DFT results

ordered Sr0.5Ca0.5O [I41/amd, #141], electrons in the conduction band
functional: HSE06+SOC
Seebeck coefficient S at room temperature and doping concentration 1e+18 cm⁻³: -466 μV K⁻¹
Seebeck coefficient S at room temperature and doping concentration 1e+19 cm⁻³: -278 μV K⁻¹
Seebeck coefficient S at room temperature and doping concentration 1e+20 cm⁻³: -136 μV K⁻¹
Seebeck coefficient S at room temperature and doping concentration 1e+21 cm⁻³: -40 μV K⁻¹

bradleyite (Na3Mg(CO3)(PO4))
functional: hybrid DFT (HSE06)
ion-clamped dielectric constant: 2.30
real part of the refractive index: 1.52
double refraction: 0.065
reflectivity below the band gap: 0.042
αe: 10.7 Å³ per formula unit
experimental value: refractive index 1.546 (bradleyite, single crystal, at 589 nm)

Dion–Jacobson CsBiNb2O7
functional: DFT (r2SCAN)
frequency of the most intense IR-active phonon: 238 cm-1
IR intensity of the most intense mode: 2023 km/mol
IR intensity summed over all modes: 14215 km/mol
highest infrared-active longitudinal optical mode frequency: 945 cm-1

CaRh2Sn [Fm-3m, #225]
functional: DFT (r2SCAN)
pressure dependence ∂νi/∂P of the highest-frequency vibration: 3.0 cm-1/GPa
mode Grüneisen parameter of the highest-frequency phonon: 1.50
lowest mode Grüneisen parameter γi, excluding modes below 50 cm-1: 1.5
incompressibility: 130 GPa

Ca2Ta2O7 [Fd-3m, #227]
functional: DFT (r2SCAN)
frequency of the most intense IR-active phonon: 333 cm-1
IR intensity of the most intense mode: 5929 km/mol
IR intensity summed over all modes: 17252 km/mol
highest infrared-active longitudinal optical mode frequency: 779 cm-1

half-Heusler LuNiBi, free holes
functional: HSE06+SOC
highest power factor normalised by the relaxation time at room temperature: 4.2 ×10¹⁰ W/(m K² s)
highest power factor normalised by the relaxation time at 600 K: 11 ×10¹⁰ W/(m K² s)
highest power factor normalised by the relaxation time at 900 K: 18 ×10¹⁰ W/(m K² s)

Ba3FeO4 [R-3c, #167]
functional: r²SCAN+U and HSE06
ion-clamped dielectric constant: 3.93
ionic dielectric constant ε_ion: 19.2
real part of the refractive index: 1.98
double refraction: 0.035
reflectivity below the band gap: 0.109
αe: 17.8 Å³ per formula unit

Co2MnSe4 [Fd-3m, #227]
functional: DFT (r2SCAN)
remark: without LO-TO splitting
maximum zone-center phonon frequency (no LO-TO splitting): 284 cm-1